DFT results

Crystal; Space group; System; Method; Result
(001) monoclinic Ge₂Si surface; P2/m; slab thickness 9.7 Å, H-passivated; r²SCAN; surface energy referenced to the bulk and molecular H₂ 0.280 J m⁻²
monoclinic La₂Ag₃Cu₂; C2/m; neutral N interstitial, cell size N_atoms = 28; N12; near-Fermi-level density of states (DOS, window half-width ≈ 0.4 eV) 0.616 states/eV per atom